quartz (SiO$_{2}$) (No. 154), nearest-neighbor B$_\text{Si}$–Cu$_\text{i}$ pair, charge -1, spin 1/2, about C2 symmetry, nucleus: O with 2 Si at 1.61 to 1.62 Å, 3.39 Å from the atom with the most spin, mean of 2 alike by r2SCAN on HSE06 geometries (remark: this charge is never the stable one) => e²qQ/h for ¹⁷O -5.23 MHz, local spin population from Voronoi analysis 0.011 electrons
m-HfO$_{2}$, Li$_\text{Hf}$, charge -2, spin 1/2, about C1 symmetry, nucleus: O with 3 Hf at 2.04 to 2.18 Å, 2.73 Å from the atom with the most spin by r2SCAN on HSE06 geometries (remark: this charge is never the stable one) => e²qQ/h for ¹⁷O 1.14 MHz, local spin population from Voronoi analysis 0.049 electrons
theta-Al2O3 (C2/m), N on O's site, charge +2, spin 1/2, on the O site with 3 Al at a mean 1.83 Å, about C1 symmetry, nucleus: O with 1 N at 1.38 Å and 2 Al at 1.85 to 2.24 Å, 1.38 Å from the atom with the most spin by r2SCAN on HSE06 geometries => e²qQ/h for ¹⁷O -11.8 MHz, local spin population from Voronoi analysis 0.194 electrons
monoclinic ZrO2 (P21/c), vacancy of O, charge +1, spin 1/2, on the O site with 3 Zr at a mean 2.09 Å, about C1 symmetry, nucleus: O with 4 Zr at 2.10 to 2.28 Å, 4.98 Å from the atom with the most spin by DD-PBE0 on HSE06 geometries (remark: the sign means little, as η is near 1) => e²qQ/h for ¹⁷O -0.67 MHz
α-quartz GeO2 (P3121), vacancy of Ge, charge -1, spin 1/2, about C1 symmetry, nucleus: O with 1 Ge at 1.77 Å, with the most spin by r2SCAN on HSE06 geometries (remark: this charge is never the stable one) => e²qQ/h for ¹⁷O -14.5 MHz, local spin population from Voronoi analysis 0.944 electrons
β-Ga$_{2}$O$_{3}$, Co$_\text{Ga}$, charge +1, spin 1/2, on the Ga site with 6 O at a mean 2.00 Å, about Cs symmetry, nucleus: O with 1 Co at 1.84 Å and 2 Ga at 1.88 Å, 1.84 Å from the atom with the most spin by r2SCAN on HSE06 geometries => e²qQ/h for ¹⁷O 5.37 MHz, local spin population from Voronoi analysis 0.116 electrons
InGaZnO$_{4}$ (No. 10), O$_\text{i}$, Ga and Zn ordered in rows, charge +1, spin 1/2, about Cs symmetry, nucleus: O with 1 O at 1.31 Å, 1 Ga at 2.04 Å and 1 In at 2.31 Å, part of the defect and with the most spin by r2SCAN on HSE06 geometries (remark: the state is in doubt; the sign means little, as η is near 1) => e²qQ/h for ¹⁷O -13.3 MHz
sinoite (Si$_{2}$N$_{2}$O), nearest-neighbor C$_\text{N}$–C$_\text{N}$ pair, charge +1, spin 1/2, about C1 symmetry, nucleus: O with 2 Si at 1.61 to 1.63 Å, 2.82 Å from the atom with the most spin by r2SCAN on HSE06 geometries (remark: this charge is never the stable one) => e²qQ/h for ¹⁷O -4.79 MHz, local spin population from Voronoi analysis 0.026 electrons
hafnon (HfSiO$_{4}$), Ge$_\text{Hf}$, charge -1, spin 1/2, about C2v symmetry, nucleus: O with 1 Si at 1.63 Å, 1 Ge at 2.07 Å and 1 Hf at 2.23 Å, 2.07 Å from the atom with the most spin, mean of 2 alike by r2SCAN on HSE06 geometries (remark: this charge is never the stable one; the sign means little, as η is near 1) => e²qQ/h for ¹⁷O 3.88 MHz
wurtzite AlN (P63mc), O on N's site next to a vacancy of Al, charge +1, spin 3/2, about Cs symmetry, nucleus: O with 3 Al at 1.83 to 1.84 Å, part of the defect, 3.49 Å from the atom with the most spin by r2SCAN on HSE06 geometries (remark: a state with opposed spins is lower; the ground state is unsure) => e²qQ/h for ¹⁷O 2.71 MHz, local spin population from Voronoi analysis 0.017 electrons
hexagonal La$_{2}$O$_{3}$ (No. 164), V$_\text{O}$, charge -1, spin 1/2, on the O site with 6 La at a mean 2.73 Å, about C3v symmetry, nucleus: O with 4 La at 2.31 to 2.40 Å, 2.37 Å from the atom with the most spin, mean of 3 alike by r2SCAN on HSE06 geometries (remark: this charge is never the stable one; the defect's images may have set the spin's place) => e²qQ/h for ¹⁷O 0.93 MHz, local spin population from Voronoi analysis 0.057 electrons
anatase TiO2 (I41/amd), Al on Ti's site, charge +1, spin 1, about Cs symmetry, nucleus: O with 1 Al at 1.87 Å and 2 Ti at 1.88 to 2.04 Å, 2.65 Å from the atom with the most spin, mean of 2 alike by r2SCAN on HSE06 geometries (remark: a lower, rearranged state exists) => e²qQ/h for ¹⁷O -1.37 MHz, local spin population from Voronoi analysis 0.061 electrons